Calculated properties

NiV2O6 (C2/m) was studied in r²SCAN+U (remark: the magnetic order is undecided), where its largest atomic magnetic moment equals 1.69 Bohr magnetons, its spontaneous magnetization equals 0.00 T and its ferromagnetic stabilization energy relative to the lowest competing magnetic order equals 0.0 meV per magnetic atom.

Within r2SCAN, ErCoGe (Pnma) is found to have an atomic volume of 17.2 Å³ per atom.